Relaxed structures from a DFT study of S on P's site at the In core of the perfect 60° dislocation in InP (F-43m)

They can include metastable forms and reference structures, such as a clean host or a free molecule. Learned potentials proposed many of the starting structures, and made any amorphous part.

The defect in the dipole's cell (In288P287S, charge -1), relaxed in r2SCAN:
576
Lattice="19.6787 -20.5315 -0.9592 23.5939 20.5315 0.4259 0 0 16.707" pbc="T T T"
P 23.934 -3.844 -0.06
In 19.054 -2.974 -0.065
In 26.346 -2.97 -0.058
P 16.713 -3.881 0.042
P 21.711 -7.256 0.126
P 29.096 -7.179 0.135
In 24.118 -6.402 0.091
P 31.594 -3.543 0.061
P 21.51 -17.531 0.211
In 23.969 -16.656 0.205
P 24.135 -14.088 0.225
In 26.583 -13.251 0.23
P 26.644 -10.665 0.193
In 21.775 -9.815 0.201
In 29.08 -9.79 0.216
In 16.909 -6.418 0.21
In 31.523 -6.192 0.181
P 11.423 -0.631 0.239
In 16.776 -16.686 0.262
P 16.939 -14.132 0.34
In 19.336 -13.243 0.263
P 19.374 -10.687 0.264
In 14.625 -9.846 0.403
P 14.553 -7.318 0.412
In 34.242 -2.86 0.379
P 12.245 -10.704 0.542
In 12.064 -3.084 0.456
In 9.826 -6.615 0.647
P 42.154 -0.467 0.578
P 35.09 -0.392 0.588
In 37.521 0.403 0.555
P 7.411 -7.331 0.774
P 9.804 -4.127 0.804
P 37.962 2.944 0.763
In 5.358 -2.932 0.935
In 35.862 7.315 0.908
In 33.39 4.119 1.048
P 33.442 6.607 1.009
P 6.048 -0.448 1.142
In 1.327 0.466 1.105
P 31.059 3.238 1.131
In 31.013 10.684 1.12
In 8.578 0.387 1.165
P 9.213 2.902 1.196
In 28.648 7.373 1.228
P 28.611 9.896 1.238
In 31.566 0.757 1.3
In 11.796 3.611 1.28
P 11.773 6.258 1.256
P 26.304 6.431 1.328
In 14.188 7.215 1.322
P 14.207 9.83 1.256
P 21.485 9.811 1.348
In 16.644 10.676 1.324
In 23.883 10.691 1.319
P 23.951 13.249 1.35
P 16.725 13.259 1.319
In 26.343 14.156 1.308
P 16.856 2.956 1.448
In 26.446 3.883 1.382
P 19.114 6.388 1.388
In 21.52 7.249 1.381
In 19.171 14.093 1.365
P 19.405 16.654 1.427
P 26.545 16.705 1.397
In 21.86 17.546 1.434
P 14.922 -0.556 1.47
P 24.104 2.962 1.491
In 19.266 3.822 1.481
In 17.264 0.404 1.635
P 22.161 -0.46 1.732
P 29.365 -0.392 1.663
In 24.529 0.426 1.726
P 20.284 -3.848 2.044
In 22.668 -2.985 2.002
P 27.688 -3.79 2.063
In 15.503 -3.005 2.112
In 30.13 -2.857 2.077
P 25.378 -7.238 2.191
In 20.489 -6.399 2.208
In 27.802 -6.364 2.205
P 17.914 -17.569 2.341
In 20.338 -16.659 2.3
P 20.516 -14.101 2.346
In 22.935 -13.23 2.313
P 22.99 -10.664 2.291
P 30.277 -10.718 2.317
In 25.413 -9.811 2.273
P 18.11 -7.277 2.299
P 32.729 -7.152 2.294
In 15.798 -13.242 2.442
In 18.187 -9.824 2.357
In 35.201 -6.377 2.441
P 15.805 -10.702 2.478
In 13.362 -6.482 2.515
P 13.223 -3.961 2.523
P 35.395 -3.8 2.487
In 37.909 -2.986 2.555
In 11.047 -9.911 2.651
P 11.015 -7.403 2.717
P 38.582 -0.482 2.673
In 41.026 0.426 2.673
In 33.964 0.599 2.69
In 6.285 -6.442 2.882
In 8.775 -3.174 2.922
In 36.915 3.905 2.879
P 6.374 -3.907 3.005
P 34.541 3.094 3.013
P 37.006 6.435 2.972
In 32.245 7.37 3.138
P 2.461 -0.427 3.187
In 4.926 0.464 3.225
P 32.218 9.884 3.192
P 9.525 -0.732 3.286
P 5.477 2.997 3.251
In 7.988 3.801 3.279
In 29.927 4.021 3.264
P 8.104 6.386 3.283
P 29.862 6.544 3.288
In 10.569 7.194 3.332
In 27.44 10.735 3.338
In 13.004 10.757 3.327
In 13.557 0.258 3.433
P 13.137 2.842 3.391
P 15.449 6.371 3.427
In 25.111 7.28 3.421
P 17.861 9.809 3.418
P 25.065 9.833 3.405
In 20.281 10.665 3.436
P 27.478 13.272 3.387
In 22.779 14.112 3.445
P 27.643 3.014 3.476
In 15.554 3.784 3.504
P 22.732 6.397 3.476
In 17.874 7.233 3.466
P 20.364 13.23 3.45
P 23.012 16.669 3.515
In 25.431 17.593 3.496
P 20.516 2.968 3.591
In 22.899 3.841 3.565
In 28.157 0.511 3.727
P 18.542 -0.457 3.767
P 25.812 -0.45 3.829
In 20.916 0.424 3.783
P 23.944 -3.837 4.115
In 19.055 -2.973 4.112
In 26.359 -2.972 4.117
P 16.713 -3.881 4.219
P 31.577 -3.56 4.247
P 21.716 -7.251 4.302
P 29.092 -7.182 4.311
In 24.124 -6.397 4.267
P 21.509 -17.527 4.383
In 16.79 -16.685 4.446
In 23.968 -16.654 4.379
P 24.135 -14.087 4.4
In 26.582 -13.252 4.406
In 19.34 -13.24 4.442
P 19.379 -10.684 4.441
P 26.643 -10.666 4.368
In 21.779 -9.811 4.378
In 29.079 -9.793 4.392
In 16.908 -6.419 4.387
In 31.52 -6.209 4.36
P 11.422 -0.633 4.417
P 16.945 -14.129 4.519
In 14.621 -9.852 4.579
P 14.552 -7.322 4.589
In 12.063 -3.086 4.633
In 34.201 -2.879 4.566
P 12.243 -10.719 4.719
P 42.169 -0.471 4.743
In 9.825 -6.618 4.825
P 34.964 -0.392 4.797
In 37.445 0.427 4.752
P 37.986 2.95 4.948
P 7.411 -7.336 4.952
P 9.804 -4.13 4.981
In 5.357 -2.932 5.113
In 33.449 4.032 5.137
In 35.85 7.295 5.077
P 33.442 6.547 5.195
P 6.042 -0.447 5.322
In 8.573 0.386 5.343
In 1.336 0.469 5.276
P 31.089 3.19 5.346
In 31.014 10.678 5.3
P 9.211 2.901 5.373
P 11.771 6.258 5.433
In 28.664 7.344 5.39
P 14.205 9.83 5.432
P 28.617 9.872 5.407
In 11.794 3.611 5.457
P 26.313 6.417 5.501
In 14.186 7.215 5.498
P 21.483 9.813 5.526
In 16.643 10.674 5.499
In 23.881 10.693 5.498
P 16.726 13.256 5.491
P 23.948 13.251 5.529
In 19.171 14.094 5.538
In 26.34 14.159 5.485
P 14.921 -0.557 5.646
P 16.856 2.956 5.625
In 26.463 3.868 5.571
P 19.112 6.39 5.566
In 21.518 7.251 5.56
P 19.404 16.655 5.598
P 26.543 16.708 5.575
In 21.861 17.544 5.61
P 24.115 2.959 5.662
In 19.265 3.825 5.658
In 17.261 0.404 5.81
P 22.179 -0.458 5.897
P 29.335 -0.418 5.891
In 24.554 0.424 5.88
P 20.287 -3.846 6.219
P 27.687 -3.797 6.245
In 22.671 -2.984 6.178
In 31.444 0.84 6.232
In 15.502 -3.005 6.288
In 30.134 -2.886 6.283
In 25.414 -9.812 6.45
P 25.377 -7.239 6.368
In 20.491 -6.397 6.384
In 27.801 -6.371 6.384
P 17.932 -17.568 6.522
In 20.349 -16.657 6.48
P 20.522 -14.099 6.523
In 22.939 -13.229 6.49
P 22.992 -10.663 6.468
P 30.275 -10.72 6.494
In 18.188 -9.822 6.533
P 18.111 -7.275 6.475
P 32.727 -7.158 6.475
In 15.799 -13.239 6.618
In 35.202 -6.391 6.616
P 15.807 -10.7 6.655
In 13.361 -6.484 6.691
P 13.223 -3.963 6.699
P 35.398 -3.818 6.653
In 37.911 -2.994 6.731
In 11.046 -9.916 6.825
P 38.603 -0.492 6.811
In 41.041 0.43 6.826
P 11.015 -7.407 6.894
In 34.073 0.649 6.99
In 6.285 -6.445 7.059
In 8.775 -3.175 7.098
In 36.934 3.908 7.058
P 37.009 6.438 7.148
P 6.375 -3.91 7.181
P 34.549 3.144 7.218
In 32.256 7.353 7.306
P 2.45 -0.422 7.369
In 4.919 0.466 7.404
P 5.471 2.998 7.428
P 32.22 9.87 7.368
P 9.526 -0.733 7.461
In 7.984 3.8 7.455
In 29.94 4.032 7.468
P 8.101 6.385 7.459
P 29.864 6.547 7.469
In 10.567 7.192 7.509
In 27.442 10.729 7.502
In 13.003 10.753 7.506
In 13.558 0.259 7.61
P 13.136 2.842 7.567
P 15.448 6.372 7.604
P 22.735 6.393 7.648
In 17.872 7.237 7.643
In 25.117 7.273 7.593
P 17.857 9.814 7.597
P 25.067 9.826 7.577
In 20.278 10.669 7.613
P 20.359 13.235 7.628
P 27.479 13.268 7.557
In 22.775 14.116 7.623
P 27.655 3 7.663
In 15.553 3.785 7.68
In 22.906 3.836 7.739
P 23.007 16.674 7.695
In 25.427 17.597 7.673
P 20.521 2.967 7.763
P 18.544 -0.457 7.937
In 20.919 0.423 7.947
P 25.768 -0.469 8.012
In 28.1 0.481 7.96
P 23.937 -3.844 8.292
In 19.055 -2.973 8.288
In 26.352 -2.986 8.301
In 24.12 -6.403 8.446
P 16.713 -3.881 8.395
P 31.582 -3.564 8.439
P 26.642 -10.668 8.546
P 21.713 -7.254 8.479
P 29.09 -7.185 8.492
In 31.519 -6.214 8.543
P 21.504 -17.529 8.568
In 16.804 -16.682 8.625
In 23.965 -16.656 8.56
P 24.134 -14.088 8.579
In 26.581 -13.253 8.584
In 19.344 -13.239 8.618
P 19.379 -10.684 8.617
In 21.778 -9.813 8.555
In 29.078 -9.796 8.57
In 16.908 -6.419 8.563
P 11.422 -0.633 8.593
P 16.951 -14.127 8.693
In 34.218 -2.914 8.743
In 14.619 -9.853 8.754
P 14.552 -7.323 8.765
In 12.064 -3.086 8.809
P 12.242 -10.722 8.895
P 42.137 -0.459 8.93
In 37.565 0.416 8.928
In 9.825 -6.618 9
P 35.14 -0.477 8.962
P 7.413 -7.34 9.128
P 38.007 2.952 9.128
P 9.804 -4.129 9.157
In 35.845 7.291 9.249
In 5.357 -2.931 9.286
In 33.411 4.032 9.334
P 33.435 6.547 9.382
P 6.046 -0.447 9.494
In 8.575 0.387 9.518
In 1.316 0.469 9.458
P 9.211 2.902 9.548
In 31.017 10.672 9.474
P 31.068 3.155 9.558
In 11.795 3.611 9.633
P 11.772 6.258 9.61
In 28.654 7.36 9.56
P 14.205 9.831 9.611
P 28.614 9.885 9.578
P 19.114 6.388 9.739
P 26.312 6.412 9.677
In 14.187 7.215 9.676
In 21.519 7.248 9.732
P 21.484 9.811 9.699
In 16.642 10.68 9.68
In 23.882 10.691 9.669
P 23.95 13.249 9.701
P 16.719 13.264 9.678
In 19.167 14.098 9.719
In 26.341 14.157 9.656
P 26.544 16.706 9.747
P 14.923 -0.556 9.822
P 16.856 2.956 9.799
P 24.116 2.962 9.84
In 19.266 3.822 9.831
In 26.473 3.861 9.756
P 19.399 16.661 9.781
In 21.856 17.552 9.789
In 17.265 0.404 9.984
P 22.153 -0.465 10.071
P 29.316 -0.416 10.091
In 24.518 0.425 10.059
P 20.282 -3.85 10.396
P 27.678 -3.803 10.426
In 22.667 -2.989 10.356
In 31.508 0.742 10.365
P 25.372 -7.245 10.546
In 15.503 -3.005 10.465
In 30.121 -2.872 10.466
P 22.988 -10.667 10.646
In 25.411 -9.816 10.628
In 20.488 -6.4 10.561
In 27.796 -6.375 10.565
P 17.919 -17.569 10.715
In 20.341 -16.66 10.665
P 20.517 -14.102 10.703
In 22.936 -13.232 10.669
P 30.276 -10.719 10.672
In 18.187 -9.824 10.709
P 18.109 -7.277 10.651
P 32.726 -7.154 10.659
In 15.802 -13.24 10.791
P 15.805 -10.701 10.831
In 35.197 -6.378 10.809
In 13.362 -6.482 10.867
P 13.223 -3.961 10.876
P 35.386 -3.801 10.863
In 37.903 -2.988 10.913
In 11.047 -9.911 10.997
In 41.022 0.428 11.037
P 11.016 -7.403 11.07
P 38.579 -0.485 11.056
In 34.143 0.592 11.064
In 6.284 -6.441 11.231
In 36.93 3.907 11.227
In 8.776 -3.173 11.274
P 37.011 6.436 11.319
P 6.374 -3.906 11.356
P 34.555 3.107 11.387
P 2.457 -0.427 11.536
In 32.249 7.359 11.486
P 32.221 9.875 11.55
P 9.527 -0.732 11.637
In 4.923 0.465 11.576
P 5.476 2.996 11.604
In 7.987 3.8 11.632
In 29.933 4.074 11.636
P 8.102 6.385 11.636
P 29.849 6.584 11.643
P 13.137 2.842 11.744
In 10.568 7.193 11.686
In 27.438 10.736 11.675
In 13.002 10.756 11.685
P 27.478 13.273 11.733
In 13.56 0.259 11.786
P 27.664 2.99 11.845
P 15.45 6.371 11.78
P 22.733 6.393 11.824
In 17.874 7.233 11.818
In 25.113 7.276 11.764
P 17.86 9.81 11.771
P 25.065 9.829 11.751
In 20.281 10.665 11.788
P 20.363 13.231 11.801
In 22.779 14.113 11.796
In 25.431 17.592 11.848
P 20.516 2.966 11.939
In 15.555 3.783 11.857
In 22.9 3.836 11.914
P 23.011 16.67 11.866
P 18.539 -0.459 12.116
In 20.913 0.422 12.128
In 28.049 0.448 12.145
P 25.715 -0.479 12.184
P 23.93 -3.851 12.47
In 19.053 -2.975 12.465
In 26.343 -2.986 12.481
In 24.115 -6.409 12.623
P 16.712 -3.882 12.572
P 31.575 -3.55 12.616
P 21.514 -17.531 12.743
In 23.971 -16.656 12.736
P 26.642 -10.668 12.724
In 21.773 -9.819 12.733
In 29.077 -9.793 12.747
P 21.708 -7.26 12.656
P 29.09 -7.184 12.67
In 16.908 -6.42 12.74
In 31.514 -6.196 12.722
In 16.775 -16.69 12.812
P 24.136 -14.089 12.756
In 26.583 -13.253 12.761
In 19.335 -13.246 12.797
P 19.373 -10.69 12.794
P 11.423 -0.631 12.769
P 16.938 -14.135 12.872
In 14.622 -9.85 12.93
P 14.551 -7.321 12.942
In 34.201 -2.827 12.934
In 12.064 -3.084 12.986
P 12.242 -10.712 13.071
P 42.174 -0.475 13.099
In 9.826 -6.615 13.176
In 37.422 0.391 13.151
P 7.411 -7.327 13.303
P 9.805 -4.126 13.334
P 34.942 -0.348 13.272
P 37.963 2.929 13.309
In 33.382 4.049 13.437
In 35.854 7.306 13.412
In 5.357 -2.932 13.464
In 31.459 0.709 13.514
In 1.339 0.465 13.63
P 33.449 6.552 13.564
In 31.011 10.688 13.646
P 6.043 -0.446 13.672
In 8.574 0.387 13.694
P 9.212 2.901 13.725
P 31.048 3.241 13.738
In 28.64 7.379 13.736
In 11.795 3.611 13.81
P 11.772 6.257 13.787
P 14.206 9.829 13.787
P 28.608 9.901 13.756
In 23.883 10.692 13.846
In 26.342 14.156 13.835
In 26.456 3.868 13.908
P 19.115 6.389 13.917
P 26.303 6.42 13.851
In 14.187 7.214 13.852
In 21.52 7.249 13.909
P 21.485 9.812 13.877
In 16.644 10.672 13.854
P 16.728 13.253 13.851
P 23.95 13.25 13.878
In 19.173 14.091 13.892
P 19.407 16.651 13.95
P 26.544 16.705 13.926
P 14.923 -0.556 14
P 16.857 2.956 13.977
P 24.105 2.96 14.015
In 19.266 3.822 14.01
In 21.862 17.542 13.963
In 17.265 0.404 14.164
In 24.511 0.423 14.249
P 22.146 -0.466 14.254
P 29.289 -0.384 14.269
In 22.663 -2.99 14.533
P 20.28 -3.853 14.574
P 27.678 -3.798 14.602
In 15.503 -3.005 14.642
In 30.105 -2.824 14.622
P 25.372 -7.244 14.723
In 20.485 -6.404 14.738
In 27.795 -6.368 14.741
In 20.346 -16.66 14.835
In 22.936 -13.232 14.845
P 22.988 -10.667 14.822
P 30.277 -10.719 14.848
In 25.411 -9.815 14.804
P 18.106 -7.283 14.828
P 32.73 -7.154 14.829
P 17.927 -17.572 14.881
P 20.518 -14.102 14.878
In 18.181 -9.831 14.887
In 15.789 -13.251 14.97
P 15.797 -10.71 15.008
In 13.363 -6.48 15.044
In 35.203 -6.382 14.972
P 35.402 -3.812 15.005
P 13.224 -3.96 15.053
In 37.915 -3.001 15.084
In 11.046 -9.908 15.176
P 11.016 -7.401 15.247
P 38.628 -0.505 15.182
In 41.053 0.422 15.188
In 6.284 -6.44 15.411
In 33.59 0.544 15.449
In 36.937 3.915 15.4
P 6.375 -3.905 15.534
In 8.776 -3.173 15.451
P 36.98 6.437 15.498
S 34.486 3.135 15.579
In 32.227 7.378 15.646
P 2.456 -0.427 15.721
P 32.217 9.891 15.718
P 9.527 -0.731 15.814
In 4.923 0.464 15.757
P 5.477 2.996 15.782
In 7.988 3.8 15.81
In 29.89 4.098 15.797
P 8.103 6.385 15.814
P 29.832 6.606 15.822
P 13.138 2.842 15.921
In 10.568 7.193 15.863
In 25.113 7.279 15.943
P 25.065 9.831 15.931
In 27.439 10.735 15.862
In 13.003 10.756 15.859
P 27.478 13.272 15.914
In 13.56 0.259 15.963
P 27.632 3.02 16.015
In 15.555 3.784 16.034
P 15.45 6.371 15.958
P 22.733 6.395 16.003
In 17.875 7.234 15.996
P 17.861 9.81 15.95
In 20.282 10.665 15.966
P 20.363 13.231 15.981
In 22.779 14.112 15.975
P 23.011 16.669 16.047
In 25.431 17.592 16.026
P 20.516 2.967 16.119
In 22.9 3.838 16.092
P 18.541 -0.457 16.297
In 20.916 0.423 16.313
In 28.067 0.497 16.287
P 25.735 -0.459 16.371
